First-principles data

Crystal & Case & Method & Remark & Highest harmonic vibrational frequency of H [cm^-1] & net atomic charge of H from Bader analysis [e] \\
\hline
H_O (one H on an O site) in amorphous InGaZnO$_{4}$ & charge +1, with H bonded to Ga at 1.69 Å, In at 2.23 Å, and 2.52 Å from the nearest O & r²SCAN & a learned potential made the glass; this method's wavenumbers just missed their lab check & 1406 & -0.49 \\